compound; symmetry; method; remark; formation energy from the elements [eV per atom]; experiment
InB2N2P; Cm; DFT (LDA); -; -0.30; -
Sr2HfTiO6; Amm2; DFT-PBE; -; -3.20; -
HfZrN2; C2/m; DFT-PBEsol; -; -1.61; -
NbZr2SnO8; Amm2; MACE-MPA-0 (machine-learned potential); -; -2.81; -
CrReCo2P2; Pmn21; PET-OMat-S (machine-learned potential); -; -0.47; -
K3PdMnO4; Cmcm; PBE+U; -; -1.61; -
stishovite (silicon(IV) oxide); P4_2/mnm; r²SCAN+rVV10; doubtful: it includes the strain energy of another functional's geometry; -3.00; formation enthalpy = -874.4 kJ/mol, or -3.0207 eV/atom (stishovite, 298 K)
SnZr2CGe2; P3m1; DFT (LDA); -; 0.24; -